Calculated properties

r2SCAN gives Co3Ni3P2S (P-62m) a calculated density of 7.76 g/cm³, an energy relative to the most stable decomposition products of 199 meV atom⁻¹, a cohesive energy of the solid of 4.47 eV atom⁻¹ and a DOS at E_F of 0.26 per eV per atom.
r²SCAN+DMFT at 600 K with a fixed double counting gives Sc2ZrFe4Ru2Sb3 (I4/mmm) (double counting: fixed, bands: r2scan, kelvin: 600) a percentage of magnetic-ion-derived states at the poorer edge of the DMFT gap E_g, reported as 0 if E_g is zero or set by a wide band of 0.00 %.
r2SCAN predicts that Ti5Mo3Fe11 (P-6m2) has a ΔH_f of -0.1 eV atom⁻¹.
r2SCAN gives Sc29Ta8Ag38Al5 (I-42m) an atomic volume of 19 A^3/atom.
r²SCAN+rVV10 gives the (110) surface of Na3CdBiO (Cmcm) a surface formation energy of 0.5 J/m².
r2SCAN predicts that PdSc2O4 (P21/c) has an atomic volume of 12 A^3/atom.
r²SCAN+rVV10 gives Ni3CuGe4 (Pm) an atomic volume of 14 A^3/atom.
r²SCAN+rVV10 predicts that SnMo2O7 (Cmmm) (remark: the magnetic order is undecided) has a maximum atomic magnetic moment μ_max of 0.05 μ_B, a saturation magnetization of 0.02 T, a magnitude of the spin polarisation of the Fermi-level density of states of 8 % and an energy of the lowest non-ferromagnetic order relative to the ferromagnetic state of 0.0 meV per magnetic atom.
r2SCAN predicts that Sc2Mn3Si (C2) has an incompressibility of 75 GPa.
r2SCAN predicts that GaOsO4 (Cmmm) has a total magnetic moment per atom of 0.0 μB per atom.
r2SCAN gives SrAg5Bi3 (Pnma) a calculated density of 9.22 g/cm³, an energy relative to the most stable decomposition products of 106 meV atom⁻¹, a cohesive energy of the solid of 2.69 eV atom⁻¹ and a DOS at E_F of 0.33 per eV per atom.
HSEsol gives CsBPO4F (P3) a calculated band gap E_g of 8.0 eV.
PBEsol gives a ZrNb3Mn4Sb4(311) slab (P-43m) a surface formation energy of 1.9 J/m².
r²SCAN+rVV10 gives Li9Fe10Se12S8 (I-4) (remark: the magnetic order is undecided) a total magnetic moment per atom of 0.0 μB per atom.
r²SCAN+rVV10 predicts that AgSiTe2 (Pc) has a calculated density of 5.49 g/cm³, an energy relative to the most stable decomposition products of 14 meV atom⁻¹ and a cohesive energy of the solid of 3.33 eV atom⁻¹.
r²SCAN+rVV10 gives AgAsS (Pnma) a ΔH_f of -0.1 eV atom⁻¹.